Simulation summary

Formula & Symmetry & System & Functional & Remark & Result \\
\hline
ScGe2BiSe5 & P3m1, No. 156 & - & rev-vdW-DF2 & - & density of states within about 0.2 eV of the Fermi level 0.257 states/eV per atom \\
W3MoS5Se3 & P3m1, No. 156 & - & HSE06+D3(BJ) & - & lowest optical phonon at the zone centre (negative if imaginary) 22.68 cm⁻¹ \\
trirutile-type MgBi2O6 & - & +3% uniaxial strain along [001] & PET-OMat-S+D3(BJ) (machine-learned potential) & - & volume 13.2 Å³/atom \\
Hf8Rh2AgAu & I4/mmm, No. 139 & -1% biaxial strain in the (110) plane & HSE06 & - & density of states within about 0.4 eV of the Fermi level 0.444 states/eV per atom; energy relative to the unstrained cell 2.962 meV/atom; mean in-plane stress, positive in tension -2.287 GPa \\
Zr2CuGe & P4/mmm, No. 123 & on the lattice of Ti2CuGe & PBEsol & - & density of states within about 0.2 eV of the Fermi level 0.672 states/eV per atom \\
TaNbAsP & Pc, No. 7 & +1.5% biaxial strain in the (010) plane, other dimensions held & r2SCAN & - & energy relative to the unstrained cell 10.55 meV/atom; mean in-plane stress, positive in tension 6.487 GPa \\
CdHgZn2Te4 & I-4, No. 82 & - & PET-OMat-S (machine-learned potential) & - & lowest optical phonon at the zone centre (negative if imaginary) 33.80 cm⁻¹; mean lattice thermal conductivity at 300 K 2.077 W/(m K); lattice thermal conductivity across the c axis at 300 K 2.192 W/(m K); lattice thermal conductivity along the c axis at 300 K 1.847 W/(m K); mean lattice thermal conductivity at 300 K with a single isotope of each element 2.095 W/(m K) \\
Tl2HSI & P4mm, No. 99 & - & PBEsol & - & volume 27.9 Å³/atom \\
Cd2SeTe & P3m1, No. 156 & - & PET-OMAD-S (machine-learned potential) & - & bulk modulus 45 GPa \\
LaScNi2Al4 & Amm2, No. 38 & - & PBEsol & - & formation energy -0.57 eV/atom \\
SnGe & P-6m2, No. 187 & -2% uniaxial strain along [0001] & optPBE-vdW & - & density of states within about 0.2 eV of the Fermi level 0.059 states/eV per atom; energy relative to the unstrained cell 3.983 meV/atom; uniaxial stress, positive in tension -2.070 GPa \\
Ti2TaSi2 & P4/mbm, No. 127 & - & LDA & - & formation energy -0.82 eV/atom \\
Ba2HFCl2 & P-4m2, No. 115 & - & optB88-vdW & - & lowest optical phonon at the zone centre (negative if imaginary) 80.77 cm⁻¹ \\
Ti3RuNiCu & P4mm, No. 99 & - & HSE12 & - & density of states within about 0.4 eV of the Fermi level 0.445 states/eV per atom \\
Sr3CuAg2As3 & R32 & -1% biaxial strain in the (10-10) plane & r²SCAN+rVV10 & - & density of states within about 0.2 eV of the Fermi level 0.134 states/eV per atom; energy relative to the unstrained cell 1.820 meV/atom; mean in-plane stress, positive in tension -1.249 GPa \\
HfPbS3Te & P3m1, No. 156 & - & r²SCAN+rVV10 & - & formation energy -0.94 eV/atom \\
Na2SrSbH & P4/mmm & - & PBEsol & doubtful: the gap is so narrow that the bands may be inverted & mean electron effective mass 0.33 m_e \\
B2PAs & P-4m2, No. 115 & at 16 GPa & r2SCAN & - & change in volume -8.348 % \\
Ti2VAg & P4_2/mmc, No. 131 & - & PBEsol & - & bulk modulus 149 GPa \\
CsRbNa2Se2 & P4mm & - & PBEsol & - & volume 31.7 Å³/atom \\
Mg4ZnO5 & Immm, No. 71 & at 2 GPa & TM & - & calculated smallest direct gap 3.727 eV \\
CdSnGeZnO4 & Pm, No. 6 & - & PBEsol & - & formation energy -1.20 eV/atom \\
Pb3Hg2ZnS6 & P3m1, No. 156 & - & PET-OMAD-S (machine-learned potential) & - & volume 28.1 Å³/atom \\
LaGe2TaO8 & I-4 & - & PET-MAD-S 1.6 (machine-learned potential) & - & elastic constant C44 39.81 GPa; Poisson's ratio (Hill average) 0.349; longitudinal speed of sound in a polycrystal 6.224 km/s; transverse speed of sound in a polycrystal 2.996 km/s; elastic Debye temperature 446.9 K \\